r²SCAN+U+rVV10 run on K6Co3Cl14 (P1) finished: energy of formation = -1.6 eV per atom
HSE06+SOC run on S₄SrY₂ (#63), p-type carriers finished: Seebeck coefficient at 300 K (doping 1e+21 per cm³) = 52 μV/K
r²SCAN+SOC run on Cl₂CrCs₂I₂ (#64) finished: orbital moments (spins along b, Cr) = 0.008 μB, orbital moments (spins along b, I) = 0.012 μB, orbital moments (spins along c, Cr) = 0.008 μB, orbital moments (spins along c, I) = 0.012 μB
r²SCAN shifted to the HSE06 gap run on NaMn5S8 (P1) finished: refractive index at 589 nm (at 49° from c) = 2.37, refractive index at 589 nm (at 31° from b) = 3.56, refractive index at 589 nm (at 42° from c) = 3.77
r2SCAN meta-GGA run on IrK₂O₁₂Ta₃ (#166), 193Ir Mössbauer effect finished: quadrupole splitting (Ir) = -2.41 mm/s, field gradient Vzz (Ir) = -15.7 ×10²¹ V/m², field gradient's asymmetry (Ir) = 0.00
r²SCAN+SOC run on Cr₃FeZr₂ (#12) finished: orbital moments (spins along b, Fe) = 0.046 μB, orbital moments (spins along [0.31 0 1], Zr) = 0.002 μB, orbital moments (spins along [0.31 0 1], Fe) = 0.044 μB
r²SCAN+SOC run on LaS₃Sc (#62) finished: undoped Seebeck coefficient with scattering by density of states (900 K) = 936 μV/K
r2SCAN meta-GGA run on Cu₂IrSr (#160) finished: quadrupole coupling size (Ir) = 414 MHz, highest NQR line (Ir) = 207 MHz
r2SCAN meta-GGA run on CaF₆Ru (#148) finished: rms displacement along one axis at 0 K (Ca) = 0.054 Å, rms displacement along one axis at 0 K (Ru) = 0.040 Å, rms displacement along one axis at 0 K (F) = 0.073 Å
r²SCAN with HSE06 band edges run on Hg₂P₂O₇·2H₂O (#2), H self-interstitial, assuming phase equilibrium with the bulk decomposition products finished: formation energy with Fermi level at valence band top (charge +1) = -1.36 eV, formation energy with Fermi level at valence band top (charge 0) = 1.57 eV
r²SCAN with HSE06 band edges run on Ga₂Na₈O₇ (#14), O self-interstitial, under the most favorable growth conditions for the defect finished: formation energy with Fermi level at valence band top (charge +1) = 0.56 eV
r²SCAN+SOC run on Na6Ge2S7 (C2/c), holes (remark: The holes are so heavy that they may hop rather than move in bands, which the calculation assumes) finished: highest power factor over relaxation time (300 K) = 6.7 ×10¹⁰ W/(m K² s), highest power factor over relaxation time (600 K) = 9.6 ×10¹⁰ W/(m K² s)
r2SCAN meta-GGA run on Co₃Ti₅ (#123) finished: electrons outside the atoms per formula unit = 0.37
r²SCAN+SOC run on FeRhGa2 (P4/mmm) finished: magnetic anisotropy constant = 0.34 MJ/m³, magnetic anisotropy energy = 0.11 meV per magnetic atom
r²SCAN+rVV10 run on HfS₂(0001) deposited on CuCl(111)A finished: work of separation = 0.54 J/m², interface dipole = 0.37 eV
r²SCAN+SOC run on GdZnPO (R-3m) finished: magnetic anisotropy constant = 0.067 MJ/m³, magnetic anisotropy energy = 0.028 meV per magnetic atom
r²SCAN+SOC run on In₄S₉Sb₂ (#165), p-type carriers (remark: The undoped crystal's own electrons and holes change the coefficient by 10 μV/K or more up to 10¹⁸ per cm³ at 900 K, and the second set's often at heavier doping and lower temperature too. Those values hang on the gap, and on giving electrons and holes the same relaxation time. r2SCAN usually makes a gap too narrow. HSE06 gives these bands a gap of 1.43 eV) finished: Seebeck coefficient at 900 K (doping 1e+18 per cm³) = 321 μV/K, Seebeck coefficient at 900 K (doping 1e+19 per cm³) = 524 μV/K, Seebeck coefficient at 900 K (doping 1e+20 per cm³) = 333 μV/K, Seebeck coefficient at 900 K (doping 1e+21 per cm³) = 129 μV/K
DD-RSH-CAM run on ordered GaSb₀.₇₅As₀.₂₅ (#215), vacant Sb site finished: transition level above valence band (+1/-1) = 0.15 eV, transition level below conduction band (+1/-1) = 0.32 eV
r2SCAN meta-GGA run on Ir₂MgNb (#139), 193Ir Mössbauer effect finished: quadrupole splitting (Ir) = 1.23 mm/s, field gradient Vzz (Ir) = 8.00 ×10²¹ V/m², field gradient's asymmetry (Ir) = 0.00
r2SCAN meta-GGA run on Li2MgPuO4 (I-4m2) finished: net moment = 0.5 μB per atom
r2SCAN meta-GGA run on BaNi3Au2 (P6/mmm) finished: quadrupole coupling size (Ni) = 9.94 MHz, highest NQR line (Ni) = 5.00 MHz, field gradient Vzz (Au) = -37.4 ×10²¹ V/m², field gradient's asymmetry (Au) = 0.00, quadrupole coupling size (Au) = 494 MHz, highest NQR line (Au) = 247 MHz
HSE06 hybrid DFT run on wurtzite zinc(II) oxide, Pm at the Zn position (remark: further charges may be stable; 4f levels left out) finished: transition level above valence band (+1/0) = 2.49 eV
r2SCAN meta-GGA run on V12PtGa3 (Pmmm) finished: field gradient Vzz (Pt) = -3.99 ×10²¹ V/m², field gradient's asymmetry (Pt) = 0.72
r2SCAN meta-GGA run on Co₂NbY₂ (#71) (remark: With all its spins parallel, the crystal lies 10 meV per spin above this order in r2SCAN, which is far less than in the model. So its spins don't follow the model, and none of these values can be relied on) finished: mean spins by Hirshfeld partitioning (Co) = 0.82 μB